DFT results

Crystal, Symmetry, Functional, V/N [A^3/atom]
MgPb3S2Se2, R3m, HSEsol, 25